r2SCAN+rVV10//rev-vdW-DF2 gives Al(N(CH₃)₂)2Cl* → Al(N(CH₃)₂)Cl* + N(CH₃)₂* on the Al/Ir-terminated IrAl(110) surface (remark: this method puts whole depositions too far uphill) a surface reaction energy ΔE, each adsorbate in its own cell of -0.02 eV.
RPBE//rev-vdW-DF2 predicts that the reaction of adsorbed HF with adsorbed O to give adsorbed OH and adsorbed F on the Si-terminated (112) surface of tetragonal WSi₂ (remark: not checked against measurements; the surface itself rearranges) has a surface reaction energy ΔE, each adsorbate in its own cell of -2.09 eV.
rev-vdW-DF2 predicts that the surface reaction cyclo[C(CH₂CH₃)(SiI)CHCHCHCH](ads) → EtCp(ads) + SiI(ads) on Ni-terminated δ-Ni₂Si(100) (b < a < c setting) (remark: not checked against measurements; a bond is so stretched that an adsorbate may be little more than its pieces) has a surface reaction energy ΔE, each adsorbate in its own cell of -0.40 eV.
optB88-vdW//rev-vdW-DF2 predicts that the reaction Ti(NH2)(Cp)* → Ti(NH2)* + (Cp)* on N/Ti-terminated TiN(100) (remark: this method puts whole depositions too far uphill) has a surface reaction energy ΔE, each adsorbate in its own cell of 1.95 eV.
HSE06-D3(BJ)//r2SCAN+rVV10 predicts that the reaction OH* + PhCOOH → C7H5O2* + H2O (PhCOOH = benzoic acid) on amorphous SiO₂ with 4.1 OH per 100 Å² of surface (1.45 nm² periodic slab model) (remark: not checked against measurements; one patch of a glass that a learned potential made; the slab has a lower form) has an energy change of reaction from isolated reactants to adsorbed products of -0.93 eV, an energy of the separated products relative to the separated reactants of -0.27 eV and an energy required to desorb the gaseous product of 0.66 eV.
rev-vdW-DF2//r2SCAN+rVV10 gives the etch step *AlF + *F → AlF2(g) (the Al is an adatom, and takes F from the terrace) on Al(111) with a terrace F density of 0.9 per nm² (in-plane supercell area: 1.10 nm2) (remark: not checked against measurements; the initial surface has a lower form; the open-shell product is less sure) an energy of reaction with the products at infinite separation of 1.47 eV.
optB88-vdW//r2SCAN+rVV10 gives the reaction [C5H7O2]* + Hf(NMe2)4 → NMe2* + [C5H7O2]Hf(NMe2)3* (Hf(NMe2)4 = tetrakis(dimethylamido)hafnium) at a full inhibitor layer of acetylacetone (enol) (bound by Hacac + OH* → C5H7O2* + H2O; 3.6 per nm²) on amorphous Al₂O₃ with 7.2 OH per 100 Å² of surface (1.11 nm² periodic slab model) (remark: not checked against measurements; one patch of a glass that a learned potential made; the slab has a lower form) an energy change of reaction from isolated reactants to adsorbed products of -0.31 eV.
rev-vdW-DF2 on r2SCAN+rVV10 geometries gives the reaction Si-O + H2 → Si-H + H-O of one molecule with one Si-O bond in amorphous silicon oxycarbide with 9% C and no H (modelled as Si42C10O64) (at one 1.63 Å bond picked as typical, with the attacked Si bonded to 4 O, and the leaving O to 2 Si at an angle of 134° to the bond) (remark: the same calculation in r2SCAN+rVV10 missed its lab check on reaction energies; the glass is a bond-switching model) an energy of reaction from the separated gas molecule and glass, negative when energetically favored of 1.59 eV.
RPBE//rev-vdW-DF2 predicts that the HCl(a) → Cl(a) + H(a) dissociation step on the Si-terminated NbSi₂(101̄2) facet (remark: not checked against measurements) has a surface reaction energy ΔE, each adsorbate in its own cell of -1.36 eV.
rev-vdW-DF2 predicts that the reaction Mo(Cp)* + O* → Mo(cyclo[CCHCHCHCH])* + OH* on Mo(110) (remark: this method puts whole depositions too far uphill) has a surface reaction energy ΔE, each adsorbate in its own cell of 0.83 eV.
RPBE//rev-vdW-DF2 predicts that the reaction SiH* → H* + Si* on Si-terminated Mo5Si3(110) (remark: not checked against measurements) has a surface reaction energy ΔE, each adsorbate in its own cell of -0.04 eV.
RPBE//rev-vdW-DF2 gives the dissociation of BHOC(CF₃)(CHC(CF₃)(O))* into hfac* and BH* on the Ru(0001) surface (hfac: hexafluoroacetylacetonate) (remark: not checked against measurements) a surface reaction energy ΔE, each adsorbate in its own cell of 0.54 eV.
optB88-vdW//rev-vdW-DF2 gives the surface reaction CH₃O(ads) → HCHO(ads) + H(ads) on C49-TiSi₂(021) with Si termination (lattice parameters a < c < b) (remark: not checked against measurements; the surface itself rearranges) a surface reaction energy ΔE, each adsorbate in its own cell of 0.39 eV.
rev-vdW-DF2 predicts that the surface reaction CN(a) → C(a) + N(a) on the Ir(111) facet (remark: not checked against measurements) has a surface reaction energy ΔE, each adsorbate in its own cell of -0.52 eV.
optB88-vdW//rev-vdW-DF2 predicts that the reaction CH3CH2CH2* → CH3CHCH2* + H* on Al/Rh-terminated RhAl(110) (remark: not checked against measurements) has a surface reaction energy ΔE, each adsorbate in its own cell of -0.34 eV.
r2SCAN+rVV10//rev-vdW-DF2 gives the reaction Al(N(CH3)2)2(Cp)* → Al(N(CH3)2)(Cp)* + N(CH3)2* on Al-terminated Al3Ti(110) (remark: this method puts whole depositions too far uphill) a surface reaction energy ΔE, each adsorbate in its own cell of -0.45 eV.
r2SCAN+rVV10 gives the etch step (*N)3Si(NH2) + H2O(g) → (*N)3Si(OH) + NH3(g) (H2O replacing NH2) on amorphous Si₃N₄ with NH₂ and NH surface densities of 4.3 and 4.3 nm⁻² (initial coordination shell of the reacting Si: 4 N at 1.73, 1.73, 1.79 and 1.79 Å, scissile bond 1.73 Å, supercell area 1.16 nm²) (remark: not checked against measurements; its edge-sharing tetrahedra may be unusually reactive; one patch of a glass that a learned potential made; one site of one small amorphous model; the surface is metastable, as it has a lower form) an energy of the separated products relative to the separated reactants of -0.56 eV, an E(adsorbed products) − E(separated reactants) of -0.90 eV and a desorption energy E_des of the volatile product of 0.34 eV.
r2SCAN+rVV10 predicts that the reaction SiCl3* → SiCl2* + Cl* (decomposition of an adsorbed fragment; the group's Cl moves to a surface Si atom that is two bonds from its site, and its Si atom bonds to a surface Si atom that is two bonds from its site) at the two atoms of one dimer (Si-SiCl3 and Si-Cl) on otherwise adsorbate-free Si(001)-(2×1) (2.36 nm² simulation cell) (remark: not checked against measurements; a state with two lone dangling bonds may have a lower, spin-polarized form) has an energy of the products relative to the reactants of -0.65 eV.
optB88-vdW//rev-vdW-DF2 predicts that SiH₃I(a) → SiH₂I(a) + H(a) on the Si-terminated (111) face of CoSi₂ (remark: not checked against measurements) has a surface reaction energy ΔE, each adsorbate in its own cell of -0.95 eV.
rev-vdW-DF2//r2SCAN+rVV10 gives the etch step *TaCl4 + *Cl → TaCl5(g) (the Ta is an adatom, and takes Cl from the terrace) on Ta(110) with 3.3 Cl per nm² on its terrace (1.23 nm² cell) (remark: not checked against measurements; its electronic state is in doubt) a ΔE_reaction (product adsorbed, most stable form found) of 1.00 eV and a desorption energy of the gas-phase product from its most stable adsorbed configuration found of 4.16 eV.
HSE06-D3(BJ)//r2SCAN+rVV10 gives the reaction Cl* + H* → HCl(g) (recombinative desorption) at neighbouring atoms of two dimers in one row (Si-Cl and Ge-H) on otherwise clean Si₀.₅Ge₀.₅(001)-(2×1) coherently strained to Si (−2.0% strain) (2.36 nm² simulation cell) (remark: not checked against measurements; one random arrangement of the alloy) an overall reaction energy, products separated of 2.10 eV, an energy change of reaction up to the adsorbed products of 1.66 eV and an energy of desorption of the gaseous product of 0.44 eV.
r2SCAN+rVV10 gives the reaction Si-O + HF → Si-F + H-O of one molecule with one Si-O bond in BSG (Si₃₀B₈O₇₂, B:Si = 4:15) (search over bonds of this kind, lowest result) (remark: this method missed its lab check on reaction energies; the glass is a bond-switching model) an energy of reaction from the separated gas molecule and glass, negative when energetically favored of -1.05 eV.
rev-vdW-DF2 gives COOH(a) → CO(a) + OH(a), NiSi(111), Ni/Si termination (remark: not checked against measurements) a surface reaction energy ΔE, each adsorbate in its own cell of -0.69 eV.
RPBE//rev-vdW-DF2 gives the bond-breaking step that turns adsorbed CH₃N(C)CHCH₂ into adsorbed CH₃N(C)CHCH plus hydrogen adatom on Al/Co-terminated CoAl(110) (remark: not checked against measurements; the program warned about an electronic state) a surface reaction energy ΔE, each adsorbate in its own cell of -0.49 eV.
optB88-vdW//rev-vdW-DF2 predicts that the reaction AlH2(Me-amd)* → AlH2* + Me-amd* on Al/Ni-terminated NiAl(110) (Me-amd: N,N'-dimethylacetamidinate) (remark: this method puts whole depositions too far uphill) has a surface reaction energy ΔE, each adsorbate in its own cell of 0.51 eV.
r2SCAN+rVV10//rev-vdW-DF2 predicts that the reaction Ni(Me-amd)2* → Ni(CH3NC(CH2)NCH3)(Me-amd)* + H* on Si-terminated NiSi2(111) (Me-amd: N,N'-dimethylacetamidinate) (remark: this method puts whole depositions too far uphill) has a surface reaction energy ΔE, each adsorbate in its own cell of 0.02 eV.
rev-vdW-DF2//r2SCAN+rVV10 predicts that the reaction O-H* + HfCl4 → O-HfCl3* + HCl at a full inhibitor layer of butylphosphonic acid (bound by BuPO3H2 + OH* → PC4H10O3* + H2O; 3.3 per nm²) on amorphous HfO₂ with 6.7 OH per 100 Å² of surface (1.19 nm² periodic slab model) (remark: not checked against measurements; one patch of a glass that a learned potential made) has an energy change of reaction from isolated reactants to adsorbed products of -0.24 eV and an energy of the separated products relative to the separated reactants of -0.51 eV.
r2SCAN+rVV10 gives the reaction B-N + NH3 → B-NH2 + H-N of one molecule with one B-N bond in amorphous SiBCN network in which 8% of the atoms are hydrogen (simulation cell Si₂₈B₂₄N₅₄C₈H₁₀) (cleaving one typical 1.45 Å bond, attacked B center with 2 N and 1 C ligands, leaving N linked to 1 B and 2 Si, angles to the bond at the leaving atom 104° and 116°) (remark: this method missed its lab check on reaction energies; the glass is a bond-switching model; other bonds change too; this glass's gap and easiest reactions may be those of defects; the attacked bond doesn't fully break) an energy of reaction from the separated gas molecule and glass, negative when energetically favored of 0.17 eV.
r2SCAN+rVV10 predicts that the reaction Si-H + CH3OH → Si-OCH3 + H2 of one molecule with one Si-H bond in amorphous Si₄₄N₆₂H₂₆ (a model of SiN:H at 20 at.% H concentration) (at one typical bond of length 1.47 Å, where the Si under attack is bound to H at 1.47 Å and three N at 1.69, 1.70 and 1.71 Å, and the departing H to 1 Si) (remark: this method missed its lab check on reaction energies; the glass is a bond-switching model) has a net reaction energy (zero at infinitely separated molecule and glass, byproduct evolved as free gas, exothermic negative) of -0.50 eV.
optB88-vdW//rev-vdW-DF2 predicts that the reaction Al(Cp)* → Al* + (Cp)* on Al-terminated γ-TiAl(110) (remark: this method puts whole depositions too far uphill) has a surface reaction energy ΔE, each adsorbate in its own cell of 0.81 eV.
rev-vdW-DF2 predicts that the Al(CH₃)₂* fragmentation step giving Al(CH₃)* + CH₃* on a θ-CuAl₂(001) slab terminated by Al (remark: this method puts whole depositions too far uphill) has a surface reaction energy ΔE, each adsorbate in its own cell of -0.16 eV.
r2SCAN+rVV10//rev-vdW-DF2 predicts that AlH₃Cl* dissociation to AlH₂Cl* + H* at the (110) surface of tungsten (remark: this method puts whole depositions too far uphill) has a surface reaction energy ΔE, each adsorbate in its own cell of -0.30 eV.